DFT results

Hf2Sn [I4/mmm], (001) in-plane biaxial strain of +3%, no out-of-plane cell relaxation / r2SCAN (remark: doubtful: the average over energy may be far from the value at the Fermi level itself, and can even change the other way) / density of states within about 0.2 eV of the Fermi level: 0.473 states/eV per atom
CsICl6 [R-3], -1.5% equibiaxial strain in (0001) / DD-RSH-CAM / calculated band gap: 4.39 eV
ZnCdS4 [P21/c] / PBEsol (remark: doubtful) / electron effective mass: 0.51 m_e
Ni4Cu3 [I4/mmm], +1.5% equibiaxial strain in (001) / HISS / density of states within about 0.2 eV of the Fermi level: 0.275 states/eV per atom / spin polarisation near the Fermi level: -35.81 % / largest spin moment on one atom: 0.804 μB
As2TeSeBr2 [Pm] / TASK / hole mass (harmonic mean over directions): 0.944 m_e
BaSrTl2I6 [R3], +3% uniaxial deformation along [0001] / r2SCAN / hole mass (harmonic mean over directions): 0.924 m_e / median energy of the optical transitions: 6.231 eV / energy relative to the unstrained cell: 0.840 meV/atom / uniaxial stress, positive in tension: 0.198 GPa
V2PtAuNi8 [P-4m2] / vdW-DF-cx (remark: doubtful: it includes the strain energy of another functional's geometry) / formation energy: -0.13 eV/atom
Ti2Se3 [R-3m], -1% uniaxial strain along [11-20] / HSE06 / density of states within about 0.2 eV of the Fermi level: 0.482 states/eV per atom
HfCo2Ni2In3 [P-4m2] / MACE-MPA-0 (machine-learned potential) / bulk modulus: 133 GPa
Mn2Cu2N [P4/mmm] / LDA / magnetic moment: 1.13 μB/atom
TiC [P63/mmc], pressurized to 4 GPa / PBEsol+DMFT / calculated band gap: 0.00 eV
Hf2ZrS4Te2 [P-3m1] / r²SCAN+rVV10 / volume: 25.1 Å³/atom
Na2Hg2CaBi2 [R-3m] / SCAN+rVV10 / density of states within about 0.2 eV of the Fermi level: 0.321 states/eV per atom
Ge5Si3C6 [Cm], +1% biaxial strain in the (001) plane / PBEsol / density of states within about 0.4 eV of the Fermi level: 0.102 states/eV per atom / energy relative to the unstrained cell: 1.838 meV/atom / mean in-plane stress, positive in tension: 2.786 GPa
VCl3, 2D slab, same cell size and shape as TiCl3 / r²SCAN+rVV10 / ionization potential: 6.73 eV
Hf3ZrO8 [Amm2], +2% equibiaxial strain in (001) / r2SCAN / longest distance from Zr to its first shell of neighbours: 2.091 Å / strain normal to the (001) plane: -0.785 %